* Cs₄Au₄I₇Br₅ (Cmm2, orthorhombic): r2SCAN meta-GGA average volume per atom 39.3 Å3/atom
* Cs₂GeAs₂ (Ibam, orthorhombic): r2SCAN meta-GGA lattice parameter along the a axis 7.678 Å, lattice parameter b 14.68 Å, length of lattice vector c 6.643 Å
* Li3AcBi2 (P-3m1): optPBE-vdW (remark: doubtful: the gap is so narrow that the bands may be inverted) hole effective mass (harmonic mean over directions) 0.209 mₑ
* KLiTiCrSe₄ (P2/m, monoclinic): PBEsol+DMFT calculated band-gap energy 0.00 eV
* CaLaCuGa(110) surface (F4̄3m, cubic), 5.1 Å thin film: r2SCAN meta-GGA mean nearest-neighbour distance 2.825 Å, slab thickness d between the centres of the outermost atoms 3.461 Å, shortest interatomic distance 2.750 Å
* ScBi2SbTe6 (Pm), sheet, 1 layer: r2SCAN+D3(BJ) cleavage energy Ecl 0.31 J/m²
* Pb₅SnTe₆(010) surface (C2/m, monoclinic), 20.4 Å thin film: r2SCAN meta-GGA surface energy 0.33 J/m²
* Ba2SrS3 (P-3m1), La substituting for Ba, 1 in 18: r2SCAN meta-GGA lattice parameter along the a axis 4.433 Å, length of lattice vector c 10.88 Å, mean distance between the dopant and its 6 nearest neighbours 2.982 Å, volumetric strain based on volume per atom -1.143 %
* BaPt₄In (F4̄3m, cubic), neutral antisite indium on the barium sublattice, pure-element reservoirs, 24-atom supercell: r2SCAN meta-GGA defect formation enthalpy ΔHf 1.99 eV
* NbVC (P3m1): r2SCAN meta-GGA average DOS within approximately ±0.4 eV of the Fermi level 0.526 states/eV per atom
* Mg₄SnSiO₈ (C2/m, monoclinic), neutral oxygen vacancy defect (next to 3 Mg and 1 Si), 28-site supercell: HSE06 hybrid DFT average nearest-neighbor outward relaxation at the defect site 0.000 Å, maximum host-atom displacement 0.063 Å
* Mg2PtGaO6 (R3), Ge substituting for Ga, 1 in 4: HSEsol average DOS within approximately ±0.4 eV of the Fermi level 0.280 states/eV per atom
* CsCl-type RhIn (Pm3̄m, cubic), gallium dopant on an indium site, 1-in-16 replacement: PET-OMAD-S (machine-learned potential) substitutional energy -0.29 eV
* SnGe₇ (Imm2, orthorhombic), neutral germanium vacancy defect (site 5 of 7), 32-site supercell: DFT-LDA average DOS within approximately ±0.4 eV of the Fermi level 0.197 states/eV per atom
* manganese aluminum (MnAl), (100)-oriented slab, thickness ≈ 8 Å, indices referred to the ordered cell, In substituted for the outermost Al: HSE06 hybrid DFT calculated band-gap energy 0.00 eV
* Ca₂VO₄(010) surface (Pbam, orthorhombic), 9.2 Å thin film: LDA+U largest atomic spin magnetic moment 1.023 μB
* AgCu₃(100) surface (P4/nmm, tetragonal), 8.2 Å thin film: vdW-DF3-opt2 (remark: doubtful: it includes the strain energy of another functional's geometry) surface energy 1.59 J/m²
* A15 Nb3Pt (Pm-3n), Cu substituting for Pt, 1 in 8: SG4 average DOS within approximately ±0.4 eV of the Fermi level 1.066 states/eV per atom
* Ta₃MoSi₂(110) surface (Fmm2, orthorhombic), 4.3 Å thin film: r2SCAN meta-GGA surface energy 2.39 J/m²
* KZrF5 (Immm), (001) surface, 9.1 Å film: GW (G0W0 from r2SCAN) calculated Eg (direct) 11.32 eV
* Pd₂Ge (I4/mmm, tetragonal), neutral germanium vacancy defect, 24-site supercell: mBEEF average DOS within approximately ±0.4 eV of the Fermi level 0.315 states/eV per atom
* potassium hexafluorouranate(IV) (K₂UF₆) (P6̄2m, hexagonal), (101̄0) facet, 5.7 Å thin film: r2SCAN meta-GGA ionization potential 3.34 eV
* HfNbO4 (P-421m), P substituting for O (next to 2 Hf and 1 Nb), 1 in 16: r2SCAN meta-GGA lattice parameter along the a axis 4.947 Å, length of lattice vector c 6.320 Å, mean distance between the dopant and its 3 nearest neighbours 2.391 Å, volumetric strain based on volume per atom 5.084 %
* Hf₄CoBi₂ (I4/mcm, tetragonal): PET-OMat-S (machine-learned potential) (remark: without LO-TO splitting) ω_max(Γ) 262 cm-1
* InTaOBr4 (C2), sheet, 1 layer: HSE06 hybrid DFT calculated Eg (direct) 2.135 eV, hole effective mass (harmonic mean over directions) 0.476 mₑ
* ZnAl (P4/nmm), neutral Zn-on-Al antisite, 32-atom cell, Zn-rich: HSE06 hybrid DFT (remark: doubtful: it includes the strain energy of another functional's geometry) defect formation enthalpy ΔHf 0.17 eV
* AuAgIn(110) surface (I4mm, tetragonal), 7.6 Å thin film: DFT (PBEsol) vacuum work function 4.57 eV
* CrIrPt₂ (P4/mmm, tetragonal): DFT (PBEsol) average DOS within approximately ±0.4 eV of the Fermi level 1.014 states/eV per atom, spin polarization near EF 51.72 %, largest atomic spin magnetic moment 2.382 μB
* Hf2ZrTiS8 (P3m1), neutral S vacancy (site 1 of 8), 36-atom cell: DFT-LDA largest atomic spin magnetic moment 0.000 μB
* Al₄B₂As₃Sb₃ (Cm, monoclinic), bismuth dopant on an antimony site (site 2 of 3), 1-in-9 replacement: r2SCAN meta-GGA substitutional energy 0.80 eV
* TiRhAs (Pnma, orthorhombic): rSCAN (remark: doubtful: the average over energy may be far from the value at the Fermi level itself, and can even change the other way) average DOS within approximately ±0.4 eV of the Fermi level 0.416 states/eV per atom
* YRh2Sn (I4/mmm), (100) surface, 8.9 Å film: DFT-LDA average DOS within approximately ±0.2 eV of the Fermi level 0.397 states/eV per atom